First-principles data

Stillinger-Weber (force field) predicts that HgZnSTe [P3m1] (+1.5% (0001) biaxial strain) has a strain energy of 3.811 meV atom⁻¹ and a half-trace of the in-plane stress tensor (compression negative) of 1.479 GPa.
PBEsol gives NaPSe2 [C2/m] an electron effective mass of 0.47 m0.